Computed values

r²SCAN+rVV10 predicts that a neutral Zn atom on Ga's site in clean GaAs (110) (surface supercell of 1.35 nm²) has a Bader charge of the Zn atom (in the top atomic layer) of 0.53 e, a Bader charge of the Zn atom (in the second atomic layer) of 0.55 e, a Bader charge of the Zn atom (in the third atomic layer) of 0.56 e, a Bader charge of the Zn atom (in the fourth atomic layer) of 0.57 e and a Bader charge of the Zn atom (in the sixth atomic layer) of 0.58 e.
r²SCAN+rVV10 gives zinc at an interstitial site (Zn_i) in orthorhombic germanium monoselenide a net atomic charge of Zn from Bader analysis, defect charge state +2 of 0.69 e and a net atomic charge of Zn from Bader analysis, defect charge state 0 of 0.54 e.